Simulation summary

Crystal & Case & Method & Remark & Vacuum work function [eV] \\
\hline
Zr$_{2}$N$_{2}$ClBr & substitutional Bi on the Zr site (BiZr) (site 1 of 2) in a sheet, 1 in 8 & PW91 & doubtful & 6.57 \\